Simulation summary

compound	system	method	distance from the Bi atom to its nearest neighbour, N (charge -1) [Å]	displacement of the Bi atom from the lattice site (charge -1) [Å]	distance from the Bi atom to its nearest neighbour, N (charge -2) [Å]	displacement of the Bi atom from the lattice site (charge -2) [Å]	distance from the Bi atom to its nearest neighbour, N (charge -3) [Å]	displacement of the Bi atom from the lattice site (charge -3) [Å]
AlN	Bi-on-Al substitution	DD-RSH-CAM	2.22	0.27	2.25	0.39	2.38	0.43